Computed values

PtAg2H2 in C2/m / GGA-PBEsol / calculated band gap: 0.00 eV
(100)-oriented NbWO4 surface in Cmmm, 10.4-Å-thick slab / DFT-LDA / vacuum work function: 4.79 eV
(010)-oriented tantalum pentoxide surface in Cmmm, 6.5-Å-thick slab / GGA-PBE (remark: doubtful: it includes the strain energy of another functional's geometry) / specific surface energy: 0.62 J/m²
GeSc2SeTe3 in Imm2, (010) surface, 8.8 Å film / revPBE / conduction band minimum below the vacuum level: 3.95 eV
ZrTiC2 in R-3m, P_{C} defect, with 7.14% phosphorus / GGA-PBE / unit cell dimension a: 3.248 Å / lattice parameter c: 15.78 Å / mean dopant-site bond length (CN = 6): 2.432 Å / volume change per atom: 3.218 %
Pb2HfSnO6 in Pmm2 / GGA-PBEsol / unit cell dimension a: 4.097 Å / unit cell dimension b: 8.146 Å / lattice parameter c: 4.155 Å / theoretical density: 9.671 g cm⁻³ / average nearest-neighbor distance: 2.131 Å / avg. distance from Hf to its 6 NNs: 2.066 Å
(110)-oriented hafnium titanate surface in I4_1/amd, 7.1-Å-thick slab / GGA-PBEsol / calculated band gap: 3.10 eV [observed: HfTiO4 (orthorhombic, Pbcn): optical gap 3.42 eV (film, annealed, indirect allowed transition, XPS Hf:Ti 0.38:0.62, optical absorption)]
In2GaPAs2 in P3m1, Si substituting for In (next to 3 As and 1 P), 1 in 8 / PBE+D3(BJ) (remark: doubtful: it includes the strain energy of another functional's geometry) / substitution energy E_sub: 0.61 eV